Calculated properties

At the the study of doping limits (r2SCAN+rVV10, against HSE06's band edges) level, KY2AsTe2 (P-3m1, #164) shows a p-type doping limit above the valence-band top of -0.20 eV and a n-type doping limit below the conduction-band bottom of -1.14 eV.
At the r²SCAN level, SrRu2Sb2(001) (I4/mmm, #139) (another cut) shows a surface energy of 0.72 J/m2.